Computed values

1. otherwise H-saturated Si(001)(2×1), reaction SnH4(g) → SnH3* + H* (dissociative adsorption) at the two atoms of one dimer (bare Si and bare Si), A = 2.36 nm² per surface cell: HSE06-D3(BJ)//r2SCAN+rVV10 with a ωB97M-V cluster correction (remark: not checked against measurements) pre-reaction adsorption energy, negative when bound -0.60 eV, reaction energy from separated reactants to product -2.79 eV
2. hydroxylated α-cristobalite SiO2(101) (single silanols, 4.9 OH/nm²), reaction O-AlEt2* + NH2 → O-AlEt(CH2CH2)* + NH3 (hydrogen abstraction by a radical; following O-H* + AlEt3 → O-AlEt2* + C2H6; the grafted Al is bonded to one O and one OH of the surface), in-plane supercell area of 1.63 nm²: RPBE//r2SCAN+rVV10 (remark: not checked against measurements; no other adsorption site was searched) reactant Ead (negative for exothermic adsorption) -0.32 eV